DFT results

[DFT (r2SCAN)] cubic CuFr₂F₆ [Fm-3m], neutral interstitial F (Fᵢ), vs. pure elements, 36 atoms/cell (remark: doubtful: the cells may differ in a second way, such as a distortion that only some of them made, so their differences needn't come from the stated change): defect formation energy = 0.47 eV
[optB88-vdW] SnGe13 [P1], neutral Ge interstitial, 28-atom cell, Sn-rich (remark: doubtful: it includes the strain energy of another functional's geometry): defect formation energy = 4.02 eV
[DFT (LDA)] tetragonal Zn₄S₃Te [P-4m2], neutral S vacancy (V_S) (site 1 of 2), vs. pure elements, 32 atoms/cell (remark: doubtful: it includes the strain energy of another functional's geometry): defect formation energy = 4.16 eV
[DFT-PBEsol] trigonal CoSrSeO₆ [P312], neutral interstitial Co (Coᵢ), vs. pure elements, 27 atoms/cell: defect formation energy = -2.16 eV
[DFT (r2SCAN)] tetragonal SnCoK₂O₄ [I-4], neutral K vacancy (V_K) (site 2 of 2), vs. pure elements, 32 atoms/cell: defect formation energy = 2.55 eV
[mBEEF] orthorhombic Pd₄PtNb [Cmmm], neutral Pt vacancy (V_Pt), vs. pure elements, 36 atoms/cell (remark: doubtful: it includes the strain energy of another functional's geometry): defect formation energy = 1.83 eV
[MS-B86bl] cubic CoIrW₆ [Pm-3], neutral Co antisite on the Ir site (Co_Ir), vs. pure elements, 32 atoms/cell (remark: doubtful: it includes the strain energy of another functional's geometry): defect formation energy = 0.60 eV
[PET-MAD-S 1.6+D3(BJ) (machine-learned potential)] rhombohedral Ga₂B₅P₆Sb [R3m], neutral B vacancy (V_B) (site 5 of 5), vs. pure elements, 42 atoms/cell (remark: doubtful: a label or description may not fit the structure that was computed): defect formation energy = 1.04 eV